First-principles data

Y$_3$BiO$_4$SeS in Amm2 by PBE (remark: doubtful: it includes the strain energy of another functional's geometry) → mixing enthalpy with respect to Amm2 Y$_3$BiO$_4$Se$_2$ and Amm2 Y$_3$BiO$_4$S$_2$ 2.577 meV atom⁻¹